| Crystal | Space group | System | Theory | Remark | Result |
|---|---|---|---|---|---|
| the aqueous equilibrium [Sc(H2O)7]³⁺ + Cl⁻ ⇌ [ScCl(H2O)5]²⁺ + 2 H2O | - | - | ωB97M-V/C-PCM//B3LYP-D4 with no outer waters | the same calculation in ωB97M-V/SMD missed its lab check | log10 of the stability constant at 25 °C 11.4 |
| TiSi₂ | Cmcm | V_Si–N complex, energetically most favorable Si site | RPBE on rescaled r²SCAN geometries | not checked against measurements | common logarithm of the vacancy content per matrix atom that puts half of the N in N–vacancy complexes at 100 °C -7.8; common logarithm of the vacancy content per matrix atom that puts half of the N in N–vacancy complexes at 400 °C -4.5; common logarithm of the vacancy content per matrix atom that puts half of the N in N–vacancy complexes at 800 °C -3.0 |
| bond-breaking step CF₃C(O)O* → CF₂C(O)O* + F* on fluorine-precovered iridium (111), 7.8 F nm⁻² | - | 1.03 nm² surface supercell | r²SCAN+rVV10//rev-vdW-DF2 | not checked against measurements | reaction energy with each species adsorbed separately 0.86 eV |
| AlTa₂C | P6₃/mmc | Cl in an interstitial position, energetically preferred site, Cl with 2 Ta and 3 Al neighbors, referenced to Cl₂ gas | r²SCAN+rVV10 on rescaled r²SCAN geometries | not checked against measurements | heat of solution without zero-point correction 1.96 eV; E_sol incl. r2SCAN ZPE 2.00 eV |
| zinc-blende InP | F-43m | O on P's site next to Si on In's site, charge 0, atom: O with 1 Si at 1.62 Å and 1 In at 2.25 Å, part of the defect | PBEsol ΔSCF on r²SCAN geometries | such values missed their lab check; one k-point can split like atoms by about 0.3 eV | O 1s core-level binding energy shift relative to substitutional O on the P site in charge state +1 -0.48 eV |
| TiBr4 adsorbed on Al-terminated γ-TiAl(110) precovered with 6.6 C2H5 per nm² | - | 1.37 nm² surface supercell | r²SCAN+rVV10//rev-vdW-DF2 | the same calculation in rev-vdW-DF2 missed its lab check on clean surfaces; the surface itself rearranges; the energy of spin polarization is rev-vdW-DF2's; the program warned about an electronic state; may include a further rebuilding of the surface; the slab's lower magnetic state isn't used; it binds differently on the clean surface | ΔΔE_ads vs. clean surface (positive = weaker binding) 1.92 eV |
| low-cristobalite SiO₂(101) (single-silanol coverage: 4.9 nm⁻²) | - | loss peak (mostly the antisymmetric C-H stretch of CH3 bonded to Si) in the infrared difference spectrum (after less before, reacting groups only, field normal to the surface, 20 cm-1 line width) of the step O-SiMe3* + ZrCl4 → O-ZrCl3* + SiMe3Cl (earlier: SiMe3(NMe2) binds at O-H and loses NMe2 as HNMe2), 1.6 nm² supercell | r²SCAN+rVV10 | such values missed their lab check in r2SCAN+rVV10; the product may have lower forms | harmonic normal-mode frequency 3097 cm^-1 |
| one He atom on free-standing graphene with a trivacancy | - | in its physisorption well | RPBE-D3(0) on r²SCAN+rVV10 geometries | - | total magnetization 1 Bohr magnetons |
| SiH3SiH2 adsorbed on Mo(110) precovered with 2.3 (Cp) per nm² | - | 1.75 nm² cell | optB88-vdW//rev-vdW-DF2 | the same calculation in rev-vdW-DF2 missed its lab check on clean surfaces; an adsorbate has partly split; an adsorbed state may be short-lived; the clean surface's cell may differ in width | ΔΔE_ads vs. clean surface (positive = weaker binding) -1.23 eV |
| H₂* → 2 H* on F-precovered Ru(0001) (11.8 F/nm²) | - | 1.02 nm² surface supercell | RPBE//rev-vdW-DF2 | - | transition-state energy relative to the adsorbed reactant 0.98 eV; reverse reaction barrier with respect to separately adsorbed products 0.95 eV; apparent activation barrier, referenced to the gas-phase reactant 0.99 eV |
| SiCl₂N(CH₃)₂* → SiClN(CH₃)₂* + Cl* on Co/Si-terminated CoSi₂(110) | - | - | harmonic transition-state theory on RPBE//rev-vdW-DF2 | - | lg(k_fwd/s⁻¹) at 200 °C 11.2; lg(k_fwd/s⁻¹) at 300 °C 11.6; lg(k_fwd/s⁻¹) at 400 °C 12.0; log10 of the reverse reaction rate per site in s⁻¹ at unit coverages and 300 °C 13.1 |
| gas-phase ligand exchange Sc(MeCp)3 + AlCl3 → Sc(MeCp)2Cl + Al(MeCp)Cl2 | - | - | transition-state theory with Eckart tunneling on ωB97M-V//ωB97X-D3(BJ) | not checked against measurements; in ωB97M-V at 300 °C it's limited by collisions, so only an upper bound; overstated, as the saddle lies below the reactants | log₁₀ of the rate coefficient in cm³ molecule⁻¹ s⁻¹ at 100 °C in the high-pressure limit -9.6; log₁₀ of the rate coefficient in cm³ molecule⁻¹ s⁻¹ at 200 °C in the high-pressure limit -9.6; log₁₀ of the rate coefficient in cm³ molecule⁻¹ s⁻¹ at 300 °C in the high-pressure limit -9.6; log₁₀ of the rate coefficient in cm³ molecule⁻¹ s⁻¹ at 400 °C in the high-pressure limit -9.9 |
| perovskite BaTiO3 with 1 Y for Ti and 1 F for O in 8 formula units | - | lowest arrangement found, stress-free, space group P1, pseudocubic axes a ≤ b ≤ c, single domain at 0 K and fixed strain | PBEsol | the same calculation in r2SCAN+rVV10 missed its lab check; the cell is polar, so this may be a frozen ferroelectric's response | minimum principal static relative permittivity 25.3 |
| amorphous In-Ga-Zn oxide (In:Ga:Zn = 4:2:3) | - | Zn atom (neighbours O at 1.93, 2.03, 2.31 and 2.31 Å; H at 1.61 Å; nearest metal In at 3.16 Å; 1.61 Å from the defect) at an O vacancy with one H 3.5 Å away (charge -1; as H on metal; the missing O was bonded to 3 In and 1 Zn; the metals nearest to the vacant site are In at 1.9 Å, In at 2.2 Å, In at 2.2 Å, In at 2.4 Å and Zn at 2.9 Å) | LAK on r²SCAN geometries | such values missed their lab check; a learned potential made the glass; it may ionize in a larger cell; metals trap two of the electrons, and in HSE06 such forms are almost never as stable as charge +1 | C_Q (e²qQ/h) of ⁶⁷Zn 26.3 MHz; quadrupolar asymmetry parameter ηQ 0.26 |
| Al | Fm-3m | Ge randomly substituted for Al, defect-to-lattice-site ratio 5.8:100 | PBEsol | - | RMS atomic displacement from lattice sites 0.02 Å; largest principal strain against the equal-volume perfect lattice in any cell, good to 2 points 1.3 % |
| B4 ZnO | - | Pb-on-Zn substitution, M_tot = 1 μ_B at q = +1, M_tot = 0 μ_B at q = 0 | HSE06 | such values missed their lab check | relaxation energy in charge state +1, from the equilibrium geometry of charge state 0 0.77 eV; Huang-Rhys parameter for charge state +1, from the relaxed geometry of charge state 0 18; effective mode energy in charge state +1, one-dimensional +1/0 configuration coordinate 38 meV; relaxation energy in charge state 0, from the equilibrium geometry of charge state +1 0.72 eV; Huang-Rhys parameter for charge state 0, from the relaxed geometry of charge state +1 18; effective mode energy in charge state 0, one-dimensional +1/0 configuration coordinate 35 meV |
| non-crystalline In-Zn oxide of metal composition In:Zn = 1:2 | - | Zn atom (bonded to 4 O; 3.01 Å from the defect) at interstitial H (charge -1; as a hydroxyl; nearest metals Zn at 2.2 Å, Zn at 2.2 Å, Zn at 2.6 Å, In at 2.7 Å and In at 2.9 Å) | LAK on r²SCAN geometries | such values missed their lab check; a learned potential made the glass; it may ionize in a larger cell; metals trap two of the electrons, and in HSE06 such forms are almost never as stable as charge +1 | C_Q (e²qQ/h) of ⁶⁷Zn -13.1 MHz |
| P42/nmc-phase Hf₀.₅Zr₀.₅O₂ with 6.25% La and 6.25% Gd cation substitution, compensated by vacancies on 3.12% of the O sites | - | fully relaxed, single Hf₁₄Zr₁₄La₂Gd₂O₆₂ SQS | HSE06 | not checked against measurements; the tetragonal cell is distorted, and is tetragonal only on average | average high-frequency dielectric constant ε∞ 4.49 |
| the aqueous half-reaction [Cu(NH3)5(H2O)]³⁺ + e⁻ ⇌ [Cu(NH3)5]²⁺ + H2O | - | - | ωB97M-V/SMD//B3LYP-D4 with no outer waters and a literature proton hydration energy | this method missed its lab check; the method's mean absolute error on like measurements is 0.49 V | standard half-cell reduction potential versus SHE 2.55 V |
| RP Ca₄Hf₃O₁₀ | - | film with +2% equibiaxial strain in the (001) plane, P21/c symmetry, Ruddlesden-Popper prototype cell axes, a ≤ b | PBEsol | the same calculation in PBEsol on the r2SCAN+rVV10 structure missed its lab check; the Ruddlesden-Popper cell can't hold tilts that may lower it | electronic contribution to the permittivity along a 4.27; high-frequency dielectric constant along b 4.27; ε∞ (E ∥ c) 4.18 |
| fluorinated monoclinic HfO2(001), with 7.6 bridging F per nm² | - | surface Hf atom (bonded to 4 O and 2 F, and to O of the adsorbate; 1.0 Å below the adsorbate-free surface's top heavy atom) beside intact adsorbed RuO4, coverage 0.95 per nm² | r²SCAN ΔSCF on r²SCAN+rVV10 geometries | its lab check passed, but had no case like this; one of several forms of this termination; the surface is metastable, as it has a lower form; its calibration, in a metal, may not carry over; less sure for a transition metal in a compound | EB(Hf 4f7/2) (adsorbate-free surface E_vac = 0, calibrated to one experimental line) 22.70 eV |
| WC | P-6m2 | free-standing (0001) slab, 1.28 nm thick,, 9-atomic-layer slab, W termination on both surfaces, ordered F overlayer adsorbed on the upper one at a coverage of 6.8 atoms/nm² | RPBE on rescaled r²SCAN geometries | - | DOS at EF per conductor atom 0.207 states/(eV atom) |
| ZrHfO₄ | P-1 | Mn in an interstitial position, ordered phase of the alloy | HSE06 | a lower state may be missing; this method missed its lab check | lowest stable charge state -1 e |
| wurtzite AlN | P63mc | B on Al's site next to interstitial H, net spin 0 μB at charge +1 and 1 μB at charge 0 | DD-r²SCAN | one charge is never the lowest (negative U); such values missed their lab check | 0 K emission peak width (FWHM) for capture of a CBM electron by the +1 charge state 0.51 eV; PL band width W(0 K) for hole capture by the 0 state 0.84 eV |